## the reaction RuO(OH)* + H* → RuO* + H2O* on Ru(0001)
harmonic transition-state theory on r2SCAN+rVV10//rev-vdW-DF2 results
remark: the same calculation in rev-vdW-DF2 missed its lab check on barriers; the saddle is only one stage's, and another may be higher; DFT didn't follow the whole path; the saddle is mainly another motion than the bond's breaking
log10 of the forward rate coefficient in s⁻¹ per surface site at 200 °C, for unit coverages of the reactants: -0.4
log10 of the forward rate coefficient in s⁻¹ per surface site at 300 °C, for unit coverages of the reactants: 2.1
log10 of the forward rate coefficient in s⁻¹ per surface site at 400 °C, for unit coverages of the reactants: 3.9
log10(k_rev/s⁻¹) at 300 °C, per site at unit coverages: 9.5

## the reaction IrH(CO)2* → Ir(CO)2* + H* on Ir(111)
harmonic transition-state theory on RPBE//rev-vdW-DF2 results
log10 of the rate constant of the forward reaction in s⁻¹ at 200 °C: 9.5
log10 of the rate constant of the forward reaction in s⁻¹ at 300 °C: 10.0
log10 of the rate constant of the forward reaction in s⁻¹ at 400 °C: 10.4
log10(k_rev/s⁻¹) at 300 °C, per site at unit coverages: 9.9

## surface reaction between N(CH3)2* and H2O* giving HN(CH3)2* and OH* on molybdenum (111)
harmonic transition-state theory on r2SCAN+rVV10//rev-vdW-DF2 results
remark: the same calculation in rev-vdW-DF2 missed its lab check on barriers
log10 of the forward rate coefficient in s⁻¹ per surface site at 200 °C, for unit coverages of the reactants: 9.4
log10 of the forward rate coefficient in s⁻¹ per surface site at 300 °C, for unit coverages of the reactants: 9.8
log10 of the forward rate coefficient in s⁻¹ per surface site at 400 °C, for unit coverages of the reactants: 10.1
log10(k_rev/s⁻¹) at 300 °C, per site at unit coverages: 7.0

## surface step CH3C(O)CHCHCHC* + O* → CH2C(O)CHCHCHC* + OH* on the (211) face of rhodium
harmonic transition-state theory on RPBE//rev-vdW-DF2 results
remark: the barrier may be too low, as DFT didn't follow the whole path
log10 of the forward rate coefficient in s⁻¹ per surface site at 200 °C, for unit coverages of the reactants: -3.3
log10 of the forward rate coefficient in s⁻¹ per surface site at 300 °C, for unit coverages of the reactants: -0.6
log10 of the forward rate coefficient in s⁻¹ per surface site at 400 °C, for unit coverages of the reactants: 1.4
log10(k_rev/s⁻¹) at 300 °C, per site at unit coverages: 1.5